Calculated properties

Compound & System & Functional & Remark & Segregation energy at the most stable site, relative to a substitutional site in bulk W (negative = favorable segregation) [eV] \\
\hline
Al solute atom in the [001]-tilt Σ5 (210) symmetric grain boundary of bcc W & area per solute atom of 0.90 nm² & DFT-r2SCAN & this method missed its lab check & -0.91 \\